SrCa₂N₂ (space group P3̄m1, No. 164)
functional: DFT-r2SCAN
mean on site force constant (Sr): 77 N/m
mean on site force constant (Ca): 131 N/m
mean on site force constant (N): 99 N/m

CuRhSnS₄ (space group Imma, No. 74)
functional: DFT-r2SCAN
mean on site force constant (Cu): 56 N/m
mean on site force constant (Rh): 272 N/m
mean on site force constant (Sn): 195 N/m
mean on site force constant (S): 164 N/m

AgInCr₄Se₈ (space group F4̄3m, No. 216)
functional: DFT-r2SCAN
mean on site force constant (Ag): 64 N/m
mean on site force constant (In): 132 N/m
mean on site force constant (Cr): 163 N/m
mean on site force constant (Se): 132 N/m

lizardite (Mg₃Si₂O₅(OH)₄) (space group P31m, No. 157)
functional: r²SCAN+rVV10
mean on site force constant (Mg): 207 N/m
mean on site force constant (H): 289 N/m
mean on site force constant (Si): 738 N/m
mean on site force constant (O): 383 N/m

BiMgO₃ (space group R3, No. 146)
functional: DFT-r2SCAN
mean on site force constant (Bi): 326 N/m
mean on site force constant (Mg): 130 N/m
mean on site force constant (O): 159 N/m

double perovskite Sr₂SmSbO₆
functional: DFT-r2SCAN
mean on site force constant (Sr): 105 N/m
mean on site force constant (Sm): 260 N/m
mean on site force constant (Sb): 577 N/m
mean on site force constant (O): 178 N/m

MnCoRhGe (space group F4̄3m, No. 216)
functional: DFT-r2SCAN
mean on site force constant (Mn): 184 N/m
mean on site force constant (Co): 132 N/m
mean on site force constant (Rh): 188 N/m
mean on site force constant (Ge): 146 N/m

CH₄CsN₃ (space group Pnma, No. 62)
functional: r²SCAN+rVV10
mean on site force constant (Cs): 41 N/m
mean on site force constant (C): 843 N/m
mean on site force constant (N): 641 N/m
mean on site force constant (H): 255 N/m

TbMn₂Si₂ (space group I4/mmm, No. 139)
functional: DFT-r2SCAN
mean on site force constant (Tb): 117 N/m
mean on site force constant (Mn): 144 N/m
mean on site force constant (Si): 157 N/m

Ta3Sn (space group Pm-3n)
functional: DFT-r2SCAN
mean on site force constant (Ta): 162 N/m
mean on site force constant (Sn): 190 N/m

ErAsSe (space group Pnma, No. 62)
functional: DFT-r2SCAN
mean on site force constant (Er): 122 N/m
mean on site force constant (As): 101 N/m
mean on site force constant (Se): 120 N/m

Pb₆MoO₆(BO₃)₂ (space group Cmcm, No. 63)
functional: r²SCAN+rVV10
mean on site force constant (Pb): 132 N/m
mean on site force constant (Mo): 919 N/m
mean on site force constant (B): 585 N/m
mean on site force constant (O): 237 N/m

CuC₂NH₂Br (space group P1̄, No. 2)
functional: r²SCAN+rVV10
mean on site force constant (Cu): 65 N/m
mean on site force constant (C): 811 N/m
mean on site force constant (N): 615 N/m
mean on site force constant (H): 230 N/m
mean on site force constant (Br): 67 N/m

Sr₃CaMn₂O₈ (space group P4mm, No. 99)
functional: r²SCAN+U
mean on site force constant (Sr): 142 N/m
mean on site force constant (Ca): 96 N/m
mean on site force constant (Mn): 402 N/m
mean on site force constant (O): 171 N/m

HgCdS₂ (space group I4̄2d, No. 122)
functional: r²SCAN+rVV10
mean on site force constant (Hg): 69 N/m
mean on site force constant (Cd): 96 N/m
mean on site force constant (S): 122 N/m

CsMgBr3 (space group P63/mmc)
functional: r²SCAN+rVV10
mean on site force constant (Cs): 20 N/m
mean on site force constant (Mg): 82 N/m
mean on site force constant (Br): 54 N/m

CsTmS₂ (space group R3̄m, No. 166)
functional: r²SCAN+rVV10
mean on site force constant (Cs): 40 N/m
mean on site force constant (Tm): 136 N/m
mean on site force constant (S): 100 N/m

CaCuIn₂ (space group Cmcm, No. 63)
functional: DFT-r2SCAN
mean on site force constant (Ca): 60 N/m
mean on site force constant (Cu): 67 N/m
mean on site force constant (In): 80 N/m

AgVOF4 (space group P21/c)
functional: DFT-r2SCAN
mean on site force constant (Ag): 49 N/m
mean on site force constant (V): 714 N/m
mean on site force constant (O): 279 N/m
mean on site force constant (F): 143 N/m

La₂MgZnS₅ (space group Cmc2₁, No. 36)
functional: DFT-r2SCAN
mean on site force constant (La): 115 N/m
mean on site force constant (Mg): 72 N/m
mean on site force constant (Zn): 112 N/m
mean on site force constant (S): 106 N/m

Bi2(SeO3)2(SeO4) (space group C2/c)
functional: DFT-r2SCAN
mean on site force constant (Bi): 173 N/m
mean on site force constant (Se): 645 N/m
mean on site force constant (O): 223 N/m

Sc₂InS₄ (space group Fd3̄m, No. 227)
functional: DFT-r2SCAN
mean on site force constant (Sc): 112 N/m
mean on site force constant (In): 121 N/m
mean on site force constant (S): 108 N/m

Ni₃RhAl₄ (space group P4/mmm, No. 123)
functional: DFT-r2SCAN
mean on site force constant (Ni): 108 N/m
mean on site force constant (Rh): 214 N/m
mean on site force constant (Al): 154 N/m

BaCa₄Se₅ (space group C2/m, No. 12)
functional: r²SCAN+rVV10
mean on site force constant (Ba): 96 N/m
mean on site force constant (Ca): 72 N/m
mean on site force constant (Se): 80 N/m

WTeSe (space group C2/m, No. 12)
functional: r²SCAN+rVV10
mean on site force constant (W): 315 N/m
mean on site force constant (Te): 132 N/m
mean on site force constant (Se): 187 N/m

Ag₆(AsF₆)F₆ (space group R3̄, No. 148)
functional: DFT-r2SCAN
mean on site force constant (Ag): 83 N/m
mean on site force constant (As): 764 N/m
mean on site force constant (F): 113 N/m

EuIBr (space group Pnma, No. 62)
functional: r²SCAN+rVV10
mean on site force constant (Eu): 52 N/m
mean on site force constant (I): 45 N/m
mean on site force constant (Br): 60 N/m

CaAg2F8 (space group P4/mcc)
functional: DFT-r2SCAN
mean on site force constant (Ag): 492 N/m
mean on site force constant (Ca): 126 N/m
mean on site force constant (F): 130 N/m

Ag₂CdGeS₄ (space group Pna2₁, No. 33)
functional: DFT-r2SCAN
mean on site force constant (Ag): 43 N/m
mean on site force constant (Cd): 90 N/m
mean on site force constant (Ge): 245 N/m
mean on site force constant (S): 136 N/m

BaCa3F8 (space group Pm-3m)
functional: DFT-r2SCAN
mean on site force constant (Ba): 177 N/m
mean on site force constant (Ca): 112 N/m
mean on site force constant (F): 78 N/m

Mn2Ga2Se5 (space group P-3m1)
functional: r²SCAN+rVV10
mean on site force constant (Mn): 70 N/m
mean on site force constant (Ga): 150 N/m
mean on site force constant (Se): 113 N/m

Zr₂Pt₂GaSb (space group I4̄2d, No. 122)
functional: DFT-r2SCAN
mean on site force constant (Zr): 200 N/m
mean on site force constant (Pt): 183 N/m
mean on site force constant (Ga): 108 N/m
mean on site force constant (Sb): 173 N/m